formula, symmetry, method, remark, result
CsHgBiBr3Cl3, P1, MACE-MPA-0 (machine-learned potential), -, lowest q = 0 optical phonon frequency ν_opt (minus sign if imaginary) 20.37 cm⁻¹
rubidium potassium copper phosphide RbK₂Cu₃P₂, #166, r2SCAN meta-GGA, doubtful, electron effective mass m* 0.41 m_e